SiO₂ (I4̄2d) | r²SCAN | ΔH_f: -3.02 eV per atom [observed: SiO2 (alpha quartz, P3121): formation enthalpy = -910.94 kJ/mol]
MgSO₃·5H₂O (P1) | r2SCAN+rVV10 | ΔH_f: -1.31 eV per atom
Fe₂NiSiO₆ (P2/c) | r2SCAN+U | ρ: 4.68 g/cm^3 | energy relative to competing phases: 53 meV/atom
In₃CuSi₂ (Cmcm) | r²SCAN | ΔH_f: 0.02 eV per atom
L10 GaMn (101) (P4/mmm) | r²SCAN | surface energy per unit area: 1.14 J/m^2
orthorhombic Mn2B (Fddd), (133) surface | r²SCAN | WF: 4.35 eV
Au3IrOF4 (P1) | r²SCAN | maximum on-site magnetic moment: 0.56 μB | magnetization: 0.00 T | modulus of the electron spin polarization P(E_F): 0.00 % | FM stabilisation energy against the most favourable competing order: -6 meV per magnetic atom
SrI₂ (001) (Pbca) | r2SCAN+rVV10 | surface energy per unit area: 0.31 J/m^2